First-principles data

Task: estimate the r2SCAN+rVV10 result for methoxo(methyl)bis(methylcyclopentadienyl)hafnium adsorbed on a full inhibitor layer of ethanol (bound by EtOH + OH* → C2H5O* + H2O; 5.9 per nm²), less one molecule per cell, on a-HfO2 slab with 6.7 surface OH per nm² (1.19 nm² supercell) (remark: not checked against measurements; one patch of a glass that a learned potential made).
Answer: E_ads of the molecule (negative = bound) -0.96 eV

Q: What does r2SCAN+rVV10 give for tris(methylcyclopentadienyl)yttrium adsorbed on a full inhibitor layer of (dimethylamino)trimethylsilane (bound by SiMe3(NMe2) + H* → SiC3H9* + C2H7N; 2.8 per nm²), less one molecule per cell, on a-SiO2 slab with 4.1 surface OH per nm² (1.45 nm² supercell) (remark: not checked against measurements; one patch of a glass that a learned potential made; the slab has a lower form)?
A: The E_ads of the molecule (negative = bound) is -0.94 eV.

Task: estimate the r2SCAN+rVV10 result for the reaction [C6H5N]H* + NiCp2 → [C6H5N]Ni(C5H5)* + CpH (NiCp2 = bis(cyclopentadienyl)nickel) at a full inhibitor layer of aniline (bound by aniline → C6H6N* + ½ H2; 1.9 per nm²), less one molecule per cell, on bare Ru(0001) (1.57 nm² cell) (remark: a spectator ligand has slipped on or left its metal).
Answer: interatomic distance between the reacting hydrogen and carbon atoms at the transition state 1.31 Å, interatomic distance between the reacting nickel and nitrogen atoms at the transition state 1.92 Å, interatomic distance between the reacting nitrogen and hydrogen atoms at the transition state 1.41 Å, shortest of the 5 reacting Ni–C distances at the transition state 2.26 Å and TS Ni–C distance (reacting, longest of 5) 3.57 Å

Task: estimate the optB88-vdW//r2SCAN+rVV10 result for the reaction MoCp2H2 → C10H11Mo* + H* (by C-H scission; MoCp2H2 = bis(cyclopentadienyl)dihydridomolybdenum) at a full inhibitor layer of aniline (bound by aniline → C6H6N* + ½ H2; 2.7 per nm²) on clean W(110) surface (1.48 nm² supercell) (remark: not checked against measurements; an unconfirmed saddle; the inhibitors move aside, over an unknown barrier).
Answer: ΔETS (vs. separated reactants) 0.58 eV and transition-state energy relative to the adsorbed state 1.59 eV